With HSE06 hybrid DFT, we obtain for the (100) face of SrIr2Si2 (space group I4/mmm) (8.2 Å thin film) an average DOS within approximately ±0.2 eV of the Fermi level of 0.250 states/eV per atom.